compound	symmetry	case	functional	remark	result
Cs3F2Br	P-3m1	-3% biaxial strain in the (10-10) plane	HSE06	-	calculated minimum direct energy gap 5.528 eV
Ca2GeSe3	P-3m1	-	PBEsol	-	directionally averaged hole effective mass (harmonic mean) 0.630 m_0; shear modulus (VRH average) 35.75 GPa; VRH Young's modulus 88.37 GPa; second-order elastic constant C11 99.17 GPa; second-order elastic constant C12 26.65 GPa
Sc3Te	Cmcm	-	PET-OMAD-S (machine-learned potential)	without LO-TO splitting	highest-frequency Γ mode without LO–TO splitting 247 cm^-1
CaAgCl3	P-31m	-	PBEsol	without LO-TO splitting	highest-frequency Γ mode without LO–TO splitting 242 cm^-1
MgZn7O8	P3m1	under biaxial strain of +1.5% in the (0001) plane	DD-r2SCANH	-	calculated VBM–CBM gap 3.80 eV
Hf2V4CN5	P3m1	fixed Hf2Ti4CN5 cell	HSE06	-	calculated VBM–CBM gap 0.00 eV
Ba4Se3SI4	C2	-	PBEsol	-	directionally averaged hole effective mass (harmonic mean) 0.995 m_0; shear modulus (VRH average) 9.14 GPa; VRH Young's modulus 24.07 GPa; maximum phonon frequency at Γ (simulation cell) 381.5 cm^-1; mixing energy relative to BaSI and BaSeI in the C2/m structure 4.669 meV/atom; ν (Hill average) 0.317
kesterite Cu2ZnGeS4	I-4	+3% biaxial strain in the (110) plane, other dimensions held	PBEsol	-	lowest Γ-point phonon frequency excluding acoustic modes (imaginary reported as negative) 80.04 cm^-1
BaC2	C2/c	-	PBEsol	-	lowest Γ-point phonon frequency excluding acoustic modes (imaginary reported as negative) 46.03 cm^-1
CsAgC2	P4/mmm	-	r2SCAN	-	ΔHf 0.26 eV/atom
CaCo2O6	P-31m	fixed CaIr2O6 cell	PBEsol+SOC	-	DOS near EF (about ±0.2 eV) 0.561 states/eV per atom; largest atomic spin magnetic moment 1.151 Bohr magnetons; maximum magnitude of the site-projected orbital moment 0.028 Bohr magnetons
MgCN2	R-3m	-	PBEsol	-	atomic volume 10.9 A^3/atom
AlGa3SbAs3	Pm	-	rMS-RPBEl	-	calculated minimum direct energy gap 0.261 eV
Ba4Pd3PtTe4	C2	-	r2SCAN	-	conduction-band effective mass 0.11 m_0
NbMoCN	R3m	-	PET-OMat-S (machine-learned potential)	-	bulk modulus K 254 GPa
Ag4CuIn	P3m1	-	SevenNet-0 (machine-learned potential)	-	second-order elastic constant C44 18.09 GPa; ν (Hill average) 0.405; isotropic aggregate VP 3.321 km s⁻¹; vt (polycrystal) 1.325 km s⁻¹; Debye temperature from elastic constants 170.4 K